Calculated properties

crystal & system & theory & remark & result \\
\hline
gas-phase ion-pair formation e⁻ + ZnMe(SiMe3) → Zn(SiMe3)⁺ + CH3⁻ + e⁻ & - & CCSD(T)//ωB97X-D3(BJ) & not checked against measurements & thermodynamic threshold (T = 0 K) 8.94 eV \\
aluminum nitride & Be–Hf defect pair (BeAl–HfAl), charge-state-specific ground-state geometry & DFT (r2SCAN) & not checked against measurements & (0/−) charge transition level above the VBM 4.76 eV; rate of change with pressure of E$_{T}$ − E$_{V}$ for the (0/-1) level 12 meV/GPa; ∂(E$_{CBM}$ − ε(0/-1))/∂P 30 meV/GPa \\
gaseous Si(OMe)3(OCH2CF3) & name: trimethoxy(2,2,2-trifluoroethoxy)silane & binary-encounter-Bethe (BEB) theory on G0W0 levels//ωB97X-D3(BJ) & not checked against measurements & total EI cross section (100 eV) 25.2 Å²; total EI cross section (200 eV) 21.5 Å²; total EI cross section (500 eV) 13.4 Å²; total EI cross section (1000 eV) 8.29 Å² \\
oxygen-doped 2H-MoSe$_{2}$ (P63/mmc) at a doping level of 3.2×10²⁰ atoms/cm³ (1% Se-site substitution) & bulk layered compound, periodic impurities in the neutral charge state, lattice vectors from r2SCAN+rVV10 before doping, SOC off & TASK on r²SCAN+rVV10 geometries & not checked against measurements & VBM energy of the doped crystal relative to the pristine VBM, after alignment at the host cores 0.021 eV; unfolded spectral weight of the valence band maximum 98 %; projection of the VBM state onto O 0.7 %; E$_{C}$(doped) − E$_{C}$(undoped) with the host cores aligned 0.015 eV; unfolded spectral weight of the conduction band minimum 95 %; oxygen character of the conduction band edge 0.1 % \\
the reaction Ni(CH2CHCH2)(Cp)* + O* → Ni(Cp)* + CH2CHCH2O* on Ni(111) & - & harmonic transition-state theory on rev-vdW-DF2 & this method missed its lab check on barriers; the path may rise further; only an estimate, as no saddle converged & log10 of the forward rate coefficient in s⁻¹ per surface site at 200 °C, for unit coverages of the reactants 7.6; log10 of the forward rate coefficient in s⁻¹ per surface site at 300 °C, for unit coverages of the reactants 8.3; log10 of the forward rate coefficient in s⁻¹ per surface site at 400 °C, for unit coverages of the reactants 8.8; log10 of the backward rate constant in site⁻¹ s⁻¹ at 300 °C and unit coverages 2.1 \\
reaction CCHCH$_{2}$O* + O* → CCHCHO* + OH* on the Pt(111) surface & - & optB88-vdW//rev-vdW-DF2 & not checked against measurements & ΔE$_{rxn}$ (species adsorbed separately) -0.56 eV \\
gallium nitride & vacancy–F defect pair (Va$_{\mathrm{Ga}}$–F$_{\mathrm{i}}$), net spin moment: 1 μB for charge +1, 2 μB for charge 0 & DD-r²SCAN & the spin is unsure; may be a broken-symmetry spin state; the same atoms are lower as another defect; such barriers missed their lab check, and real ones can be far lower & classical hole capture barrier at charge 0 from the configuration coordinate diagram 0.21 eV; nonradiative hole capture barrier in the Marcus approximation, charge state 0 before capture 0.24 eV \\
reaction Rh(hfac)(CO)2* → Rh(hfac)(CO)* + CO* on Rh(111) precovered with 2.5 CH3 per nm² & 1.57 nm² cell, hfac: hexafluoroacetylacetonate & harmonic transition-state theory on RPBE//rev-vdW-DF2 & the search may have missed a lower arrangement of the layer; may be too fast, as any rise to the separated fragments isn't counted & log10 k$_{fwd}$ (s⁻¹) at 200 °C 12.5; log10 k$_{fwd}$ (s⁻¹) at 300 °C 12.7; log10 k$_{fwd}$ (s⁻¹) at 400 °C 12.8; log10 of the unblocked reaction probability per gas-surface encounter at 300 °C (no blocking by the layer) -3.2 \\
reaction cyclo[CCHCHCHCH]* → CHCHCHCHC* on Al/Cu-terminated θ-CuAl2(101) & - & harmonic transition-state theory on rev-vdW-DF2 & this method missed its lab check on barriers & log10 k$_{fwd}$ (s⁻¹) at 200 °C -3.8; log10 k$_{fwd}$ (s⁻¹) at 300 °C -0.8; log10 k$_{fwd}$ (s⁻¹) at 400 °C 1.3; common logarithm of the rate constant of the back reaction in s⁻¹ at 300 °C 4.5 \\
Ta atom inserted into amorphous SiO$_{2}$ & total charge +1, sample mean over the set of cells & r²SCAN+rVV10 on r²SCAN geometries & the same calculation in r2SCAN missed its lab check; a learned potential made the glass; a lower path may be missing; an electronic state is unsure & barrier to diffuse 10 Å from its lowest-energy site 3.58 eV \\
a-GaZnO (Ga:Zn = 1:5) & O atom (bonded to 1 Ga and 3 Zn at 1.84 to 2.14 Å) (the lower in coupling of 2 such), pristine, quenched model 3 & DFT (r2SCAN) & such values missed their lab check; a learned potential made the glass; the sign means little, as η is near 1 & C_Q (e²qQ/h) of ¹⁷O -2.39 MHz; η$_{Q}$ 0.94 \\
Al(CH$_{2}$CHCH$_{2}$)(CH$_{3}$)(a) → Al(CH$_{2}$CHCH$_{2}$)(a) + CH$_{3}$(a) at the Al-terminated NiAl(100) surface & - & RPBE//rev-vdW-DF2 & - & activation energy from the adsorbed reactant 0.51 eV \\